Computed values

Task: estimate the vdW-DF-C09 result for La5YAu4Zn2 (space group I4mm) (remark: doubtful: it includes the strain energy of another functional's geometry).
Answer: formation energy referenced to the P4/mmm phases of Y3Au2Zn and La3Au2Zn 7.363 meV per atom